Simulation summary

Within r²SCAN+rVV10, a bilayer of α-In2Se3-type Ga2S3 (fourfold side down) on α-In2Se3-type Ga2S3 (fourfold side up) with its upper layer shifted 1/6 of the cell's long diagonal from AcBbA AbBcA stacking (sites lettered from the bottom, anions in capitals, AcBbA BcCaB is at 1/3) (remark: not checked against measurements) is found to have a ΔE relative to AcBbA BcCaB stacking of 38.64 meV per unit cell, an interlayer gap Δz between the interfacial atomic planes of 3.477 Å and a dipole potential step (upper vacuum relative to lower vacuum) of 0.2 mV.

a bilayer of α-In2Se3 (fourfold side down) on α-In2Se3 (fourfold side up) midway between AcBbA BcCaB and AcBbA CaAbC stacking (+2% equibiaxial strain, bottom-up stacking notation, uppercase anions) was studied in LDA (remark: not checked against measurements; a layer's own planes slip at some shifts, so it may keep its form only by symmetry), where its ΔE relative to AcBbA BcCaB stacking equals 25.73 meV per unit cell and its interlayer gap Δz between the interfacial atomic planes equals 3.009 Å.

Within r²SCAN+rVV10, a bilayer of α-In2Se3-type In2S3 (fourfold side down) on α-In2Se3-type In2S3 (fourfold side up) with its upper layer shifted 5/12 of the cell's long diagonal from AcBbA AbBcA stacking (sites lettered from the bottom, anions in capitals, AcBbA BcCaB is at 1/3) (remark: not checked against measurements; a layer's own planes slip at some shifts, so it may keep its form only by symmetry) is found to have a ΔE relative to AcBbA BcCaB stacking of 10.21 meV per unit cell, an interlayer gap Δz between the interfacial atomic planes of 3.083 Å and a dipole potential step (upper vacuum relative to lower vacuum) of 17.5 mV.

Within r²SCAN+rVV10, a bilayer of α-In2Se3-type Ga2Se3 (fourfold side down) on α-In2Se3-type Ga2Se3 (fourfold side up) with its upper layer shifted 1/6 of the cell's long diagonal from AcBbA AbBcA stacking (sites lettered from the bottom, anions in capitals, AcBbA BcCaB is at 1/3) (remark: not checked against measurements) is found to have a ΔE relative to AcBbA BcCaB stacking of 39.71 meV per unit cell, an interlayer gap Δz between the interfacial atomic planes of 3.571 Å and a dipole potential step (upper vacuum relative to lower vacuum) of 5.2 mV.